Computed values

At the GW (G₀W₀@r²SCAN) level, Zn3BeTe4 (I-42m) shows a calculated E_g^dir of 3.10 eV, a Z(VBM) of 0.79, a quasiparticle renormalization factor Z at the CBM of 0.80, a calculated fundamental gap including spin–orbit effects of 2.82 eV and a calculated spin-orbit-corrected direct band-gap energy of 2.82 eV.
At the r²SCAN+rVV10 level, Fr2IrCl6 (Fm-3m) shows a net magnetization of 0.00 μB per atom.
According to r²SCAN+rVV10, C14H22I2N2O4PtS2 (P-1) has a n(C 2p) per atom summed over filled states of 2.9, an occupied C 2p band centre relative to the VBM of -5.63 eV, a n(O 2p) per atom summed over filled states of 4.7, an occupied O 2p band centre relative to the VBM of -4.30 eV, a n(S 3p) per atom summed over filled states of 2.7 and an occupied S 3p band centre relative to the VBM of -5.15 eV.
According to r²SCAN, Sr2NiGa3 (Pmm2) has a reflectivity at 450 nm of 41 %, a reflectivity at 550 nm of 61 %, a reflectivity at 633 nm of 64 % and a reflectivity at 650 nm of 64 %.